The (109) surface of tetragonal Rh₄PdCu₄Zn₇Ge₂ in P4/mmm was studied in r2SCAN (remark: on (109), next to Rh), where its H₂ dissociation barrier relative to the adsorbed molecule at the r2SCAN level equals 0.05 eV and its ETS(H₂ dissociation, r²SCAN) equals -0.24 eV.

trigonal CsY₂₁B₂₈Cl₁₄ in P3̄ was studied in r2SCAN+rVV10, where its area-averaged γ of the equilibrium crystal shape (ECS) equals 0.32 J m⁻², its fractional area of the dominant set of symmetry-equivalent faces on the Wulff polyhedron equals 81 %, its Wulff shape flatness equals 7.77, its elongation of the Wulff polyhedron equals 1, its sphericity (Wulff construction) equals 0.50 and its nanoparticle formation energy (size 5 nm) equals -1.145 eV atom⁻¹.

orthorhombic TaSi in Immm was studied in r2SCAN, where its shear modulus G equals 113 GPa and its tensile modulus equals 283 GPa.

tetragonal CuFeSiS₄ in I4̄ was studied in HSE06, where its calculated electronic band gap equals 1.90 eV.

orthorhombic Cs₂SiP₂ in Ibam was studied in HSE06, where its formation energy per atom equals -0.55 eV atom⁻¹.

orthorhombic Ta₅Mo₅S₂ in Immm was studied in r2SCAN+rVV10, where its magnetic moment per atom equals 0.00 Bohr magnetons per atom.

The (102) surface of tetragonal LiCu₅As₂Se₈ in P4̄ was studied in RPBE, where its RPBE-calculated oxygen adsorption energy ΔE_O* equals 1.68 eV.

BaLaCuTiO6 in Pma2 was studied in r2SCAN+U, where its first-step weight loss due to O₂ release equals 1.7 %.

Within PBEsol, the (100) surface of tetragonal Ti₂TaNbC₄ in I4̄m2 is found to have a vacuum work function of 3.76 eV.

tetragonal Pa₄N₅Te₃ in I4/mmm was studied in r2SCAN, where its ρ equals 9.42 g/cm3, its formation energy with respect to competing phases equals 11 meV per atom, its cohesive energy Ec equals 6.42 eV atom⁻¹ and its density of states at the Fermi energy equals 0.19 per eV per atom.

Within r2SCAN, the (101̄4) surface of rhombohedral PtRhO₂ in R3̄m (slab: large) is found to have an energy of adsorption of H₂O (r²SCAN meta-GGA) of -0.60 eV, an energy of adsorption of NH₃ (r²SCAN meta-GGA) of -1.19 eV and an E_ads(H₂O) − E_ads(NH₃) (r2SCAN) of 0.59 eV.

Within r2SCAN+rVV10, tetragonal Zr₂O₂SeS in P4/nmm is found to have a ρ of 5.88 g/cm3 and a cohesive energy Ec of 6.66 eV atom⁻¹.

monoclinic Mg₁₂TeS₁₁ in P2₁/m was studied in r2SCAN, where its bulk modulus B0 equals 75 GPa.

Within HSE06, orthorhombic LiTiSiO₄ in Cmcm is found to have a magnetic moment per atom of 0.00 Bohr magnetons per atom.

The (310) surface of monoclinic ZnGaGeN₃ in Cc was studied in r2SCAN+rVV10, where its surface energy per unit area equals 2.21 J m⁻².

Within r2SCAN+rVV10, tetragonal Th₃C₄As in I4̄2m is found to have a volume per atom of 19.1 Å³/atom.

Cu3As in Cmcm was studied in r2SCAN, where its shear modulus G equals 37 GPa and its tensile modulus equals 101 GPa.

Within r2SCAN+rVV10, the (110) surface of tetragonal CdAl₂S₄ in I4̄2m is found to have a surface energy per unit area of 0.71 J m⁻².

rhombohedral SrLa₃Al₄O₁₂ in R3̄m was studied in r2SCAN, where its formation energy per atom equals -3.43 eV atom⁻¹.

The (10-12) surface of Ba2GaTaO6 in P-3m1 was studied in r2SCAN, where its surface energy per unit area equals 1.10 J m⁻².

Within r2SCAN+U+rVV10, triclinic Mn₃H₁₃P₇O₁₇ in P1 is found to have a calculated electronic band gap of 4.65 eV.

Within r2SCAN, monoclinic BiSbO₂S in P2₁ is found to have a ρ of 5.94 g/cm3, a formation energy with respect to competing phases of 21 meV per atom and a cohesive energy Ec of 3.75 eV atom⁻¹.

In the lab, MgO (Fm-3m) shows a band gap of 7.6 eV. hexagonal MgO in P6₃/mmc was studied in r2SCAN, where its calculated minimum direct energy gap equals 5.38 eV.

Within r2SCAN+rVV10, rhombohedral K₂La₅In₂Te₆ in R3̄m is found to have a calculated electronic band gap of 0.00 eV.

Within r2SCANh, rhombohedral Zn₁₅Ti₁₆SnO₄₈ in R3 is found to have a magnetic moment per atom of 0.00 Bohr magnetons per atom.

Within r2SCAN, monoclinic LaAlN₂ in P2₁/c is found to have a volume per atom of 14.7 Å³/atom.

LiAl5O2N4 in P2/m was studied in r2SCAN, where its formation energy per atom equals -2.03 eV atom⁻¹.

Within r2SCAN, trigonal Zr₁₉VSb₁₂N₃Te in P312 is found to have a formation energy per atom of -0.96 eV atom⁻¹.

Within r2SCAN, tetragonal Sr₈Ru₁₅P₁₆ in P4̄m2 is found to have a volume per atom of 18.8 Å³/atom.

Within r2SCAN, orthorhombic AlSi₄C₄N in Cmc2₁ is found to have a formation energy per atom of -0.54 eV atom⁻¹.

Within r2SCAN+U, the (214̄) surface of monoclinic WO₂ in P2₁/c is found to have a surface energy per unit area of 1.65 J m⁻².

Within r2SCAN+rVV10, the (001) surface of tetragonal LiCu₂TaTe₄ in P4̄2m is found to have a VBM depth below vacuum of 3.67 eV.